Computed values

r2SCAN on HSE06 geometries gives the vacancy–silicon complex (VN–SiB) in cubic BN (charge +1, spin 1/2, about Cs symmetry, nucleus: N with 4 B at 1.55 to 1.57 Å, 1.55 Å from the atom with the most spin, mean of 2 alike) a quadrupole coupling eQVzz/h of ¹⁴N of 0.41 MHz and a net spin on the atom (in its Voronoi cell) of 0.021 electrons.
r2SCAN on HSE06 geometries gives the nitrogen–aluminum complex (NO–AlZr) in ordered Hf$_{0.5}$Zr$_{0.5}$O$_2$ (Pc) (polar orthorhombic phase, Hf and Zr in alternate (001) planes, charge +3, spin 1/2, on the O site with 1 Hf and 2 Zr at a mean 2.11 Å, about C1 symmetry, nucleus: N with 2 O at 1.32 to 1.35 Å and 1 Al at 1.94 Å, part of the defect and with the most spin) a quadrupole coupling eQVzz/h of ¹⁴N of 4.85 MHz and a net spin on the atom (in its Voronoi cell) of 0.565 electrons.
r2SCAN on HSE06 geometries gives the lithium–iron complex (LiGa–FeGa) in alpha-GaN (charge -1, spin 3, about Cs symmetry, nucleus: N with 1 Fe at 1.88 Å, 2 Ga at 1.90 Å and 1 Li at 2.00 Å, 1.88 Å from the atom with the most spin) (remark: a state with opposed spins is lower; not HSE06's ground state) a quadrupole coupling eQVzz/h of ¹⁴N of -1.39 MHz and a net spin on the atom (in its Voronoi cell) of 0.297 electrons.
r2SCAN on HSE06 geometries predicts that the vacancy–sulfur complex (VN–SN) in wurtzite AlN (P6$_3$mc) (charge +1, spin 1/2, about C1 symmetry, nucleus: N with 4 Al at 1.87 to 1.89 Å, 4.52 Å from the atom with the most spin) has a quadrupole coupling eQVzz/h of ¹⁴N of 0.08 MHz and a net spin on the atom (in its Voronoi cell) of 0.051 electrons.